Computed values

When ordered Sc0.6In0.2Al0.2N (Imm2, no. 44) (ε_biax = +0.75% in the (001) plane) is calculated with PET-OMat-S (machine-learned potential), the strain energy per atom is 1.737 meV per atom and the half-trace of the in-plane stress tensor (compression negative) is 3.212 GPa.
We ran PET-OMat-S (machine-learned potential) on ordered InP0.5Sb0.5 (P-4m2, no. 115) ([100]–[001] shear strain: +3.6%) and found that its strain energy per atom is 3.933 meV per atom and its shear component of the stress tensor is 1.073 GPa.
When a sheet of NbMoO4 (+2.4% biaxial strain in its plane) is calculated with MACE-MPA-0 (machine-learned potential), the strain energy per atom is 23.10 meV per atom and the average in-plane stress (tensile positive) is 5.654 N/m.
We ran DFT-LDA on Si3Ge2Sn (P3m1, no. 156) (+1% biaxial strain parallel to (0001), zero out-of-plane strain) and found that its strain energy per atom is 2.637 meV per atom and its half-trace of the in-plane stress tensor (compression negative) is 1.855 GPa.
When AuAg3In3Ga (Amm2, no. 38) (ε_biax = -1% in the (010) plane) is calculated with PET-OMat-S (machine-learned potential), the strain energy per atom is 1.022 meV per atom and the half-trace of the in-plane stress tensor (compression negative) is -0.830 GPa.
We ran PET-OMat-S (machine-learned potential) on PtNi3Si4 (R3, no. 146) (-4.5% biaxial strain parallel to (0001), zero out-of-plane strain) and found that its strain energy per atom is 68.36 meV per atom and its half-trace of the in-plane stress tensor (compression negative) is -22.07 GPa.
When ZrHf2C2Si (P3m1, no. 156) (ε_biax = -3.6% in the (0001) plane) is calculated with PET-OMat-S (machine-learned potential), the strain energy per atom is 45.06 meV per atom and the half-trace of the in-plane stress tensor (compression negative) is -14.00 GPa.
When K2NaCl3 (P-3m1, no. 164) (+1.5% biaxial strain parallel to (0001), zero out-of-plane strain) is calculated with MACE-MPA-0 (machine-learned potential), the strain energy per atom is 1.568 meV per atom and the half-trace of the in-plane stress tensor (compression negative) is 0.554 GPa.
We ran EAM (force field) on FeCoPtNi (Pmmm) (+1.8% shear strain between [001] and [010]) and found that its strain energy per atom is 1.030 meV per atom and its shear component of the stress tensor is 1.564 GPa.
We ran GFN1-xTB (tight binding) on ordered Sn0.5Si0.125Ge0.375 (P3m1, no. 156) ([0001]–[11-20] shear strain: +3.6%) and found that its strain energy per atom is 2.179 meV per atom and its shear component of the stress tensor is 0.672 GPa.
When HT-clinoenstatite magnesium metasilicate (+2% strain applied along the [001] axis) is calculated with rigid-ion Morse (force field), the strain energy per atom is 2.577 meV per atom and the uniaxial stress σ (positive in tension) is 3.816 GPa.
When ordered ZnS0.5Se0.5 (P-4m2, no. 115) (ε_biax = +1% in the (001) plane) is calculated with DFT-LDA, the strain energy per atom is 0.948 meV per atom and the half-trace of the in-plane stress tensor (compression negative) is 0.914 GPa.
We ran GGA-PBE on diopside (calcium magnesium disilicate) (C2/c, no. 15) (-1.5% strain applied along the [010] axis) and found that its strain energy per atom is 1.098 meV per atom and its uniaxial stress σ (positive in tension) is -2.019 GPa.
We ran GGA-PBEsol on InAl2As3 (P3m1) (-2% biaxial strain in the (0001) plane) and found that its strain energy per atom is 9.222 meV per atom and its half-trace of the in-plane stress tensor (compression negative) is -3.003 GPa.
When hexagonal-diamond Ge (P63/mmc) (+1.6% uniaxial strain along [11-20]) is calculated with GGA-PBEsol, the strain energy per atom is 2.077 meV per atom and the uniaxial stress σ (positive in tension) is 1.760 GPa.
We ran MACE-MPA-0 (machine-learned potential) on copper(I) gallium oxide (R3m, no. 160) (+0.5% strain applied along the [1-100] axis) and found that its strain energy per atom is 0.088 meV per atom and its uniaxial stress σ (positive in tension) is 0.450 GPa.